First-principles data

SrGaSn [P3m1] by DFT-r2SCAN -> states at the Fermi level 0.37 per eV per atom
tetragonal YFeRuP2 [I-4m2] by DFT-r2SCAN -> mean Bader basin volume (Y) 14.1 Å³, mean Bader basin volume (Fe) 11.5 Å³, mean Bader basin volume (Ru) 15.9 Å³, mean Bader basin volume (P) 16.0 Å³
monoclinic XeF3 [P21/c] by r²SCAN+rVV10 -> electron mass (at 20° from the normal to the ab plane) 1.7 m_e, electron mass (at 20° from a) 2.4 m_e, electron mass (along b) 3.7 m_e
IrCu3Zn4 [Pmma] by DFT-r2SCAN -> mean Bader basin volume (Ir) 19.1 Å³, mean Bader basin volume (Cu) 12.3 Å³, mean Bader basin volume (Zn) 11.6 Å³
orthorhombic BaCu2CrS4 [I222] by DFT-r2SCAN -> mean spins with what they induce (Cr) 2 μB
monoclinic Nb3Ni5Sb5 [C2] by DFT-r2SCAN -> hole mass (along b) 0.74 m_e, hole mass (at 14° from the normal to the bc plane) 1.3 m_e, hole mass (at 14° from c) 6.6 m_e
rhombohedral La8Bi4AsTe3 [R-3m] by r²SCAN+rVV10 -> interband ε2 (0.5 eV) 3.4, interband ε2 (0.75 eV) 1.3, interband ε2 (1 eV) 0.77, interband ε2 (1.25 eV) 1.1, interband ε2 (1.5 eV) 4.4, interband ε2 (2 eV) 7.0
orthorhombic V7B4C4 [Immm] by DFT-r2SCAN -> elastic constant (C44) 204 GPa, elastic constant (C55) 202 GPa, elastic constant (C66) 274 GPa
Ba4Sb4Se11 [Pnnm] by r²SCAN+rVV10 -> energy of formation -1.22 eV per atom
monoclinic HgNbBr6 [C2/m] by r²SCAN+rVV10 -> sizes of spin moments (with spin-orbit coupling, Nb) 0.55 μB
orthorhombic SrAg6Al6 [Immm] by DFT-r2SCAN -> elastic constant (C44) 32.5 GPa, elastic constant (C55) 32.0 GPa, elastic constant (C66) 33.2 GPa
cubic Rb4TlCu3F12 [Im-3m] by r²SCAN+U -> field gradient's asymmetry (Cu) 0.00, quadrupole coupling size (Cu) 154 MHz, highest NQR line (Cu) 77.2 MHz